Computed values

r2SCAN gives the Au-Zn compound Au₂Zn₅ [C2/c, monoclinic] a reflectance (λ = 450 nm) of 67 %, a reflectance (λ = 550 nm) of 72 %, a reflectance (λ = 633 nm) of 78 % and a reflectance (λ = 650 nm) of 79 %.

r2SCAN+U predicts that lithium nickel ruthenium oxide (Li₄NiRuO₆) [C2, monoclinic] has a volume of 8.7 A^3/atom.

HSE06 predicts that bismuth gold fluoride (Bi₂AuF₁₂) [P1̄, triclinic] has a computed electronic band gap of 2.06 eV.

r2SCAN+rVV10 predicts that K₂Se₅ (potassium pentaselenide) [C2/m, monoclinic] has a formation energy of -0.70 eV atom⁻¹.